First-principles data

When Pt3Cu2 in R-3m is calculated with r²SCAN, the mean Bader basin volume (Pt) is 16.1 Å³ and the mean Bader basin volume (Cu) is 10.8 Å³.

We ran r²SCAN+rVV10 on ordered AgTe0.5SeS0.5 in Cc and found that its mean Bader basin volume (Ag) is 20.1 Å³, its mean Bader basin volume (Te) is 22.9 Å³, its mean Bader basin volume (Se) is 25.7 Å³ and its mean Bader basin volume (S) is 23.3 Å³.

When trichlorosulfonium hexachloroantimonate (SbSCl9) in C2/m is calculated with r²SCAN+rVV10, the mean Bader basin volume (Sb) is 12.2 Å³, the mean Bader basin volume (S) is 14.2 Å³ and the mean Bader basin volume (Cl) is 30.0 Å³.

We ran r²SCAN+rVV10 on La4RuN in C2/m and found that its mean Bader basin volume (La) is 31.9 Å³, its mean Bader basin volume (Ru) is 31.3 Å³ and its mean Bader basin volume (N) is 15.9 Å³.

We ran r²SCAN on C in Fd-3m and found that its mean Bader basin volume (C) is 5.6 Å³.

We ran r²SCAN on AgPdInO4 in Imma and found that its mean Bader basin volume (Ag) is 20.1 Å³, its mean Bader basin volume (Pd) is 11.4 Å³, its mean Bader basin volume (In) is 12.2 Å³ and its mean Bader basin volume (O) is 12.1 Å³.

When VIrGe in F-43m is calculated with r²SCAN, the mean Bader basin volume (V) is 10.3 Å³, the mean Bader basin volume (Ir) is 22.5 Å³ and the mean Bader basin volume (Ge) is 15.9 Å³.

When Cs3CaGe2Br9 in P-3m1 is calculated with r²SCAN+rVV10, the mean Bader basin volume (Cs) is 40.1 Å³, the mean Bader basin volume (Ca) is 13.2 Å³, the mean Bader basin volume (Ge) is 16.8 Å³ and the mean Bader basin volume (Br) is 38.8 Å³.